DFT results

N₆WZr₃ (Ia3̄) was studied in DFT-r2SCAN, where its volumetric mass density equals 7.20 g/cm^3, its decomposition energy (negative if stable) equals 26 meV per atom and its E_coh per atom equals 6.76 eV atom⁻¹.
Within r²SCAN+rVV10, Ge₃V₅ (P6₃/mcm) is found to have a volumetric mass density of 6.93 g/cm^3, a decomposition energy (negative if stable) of 43 meV per atom, an E_coh per atom of 5.01 eV atom⁻¹ and a Fermi-level density of states of 0.67 per eV per atom.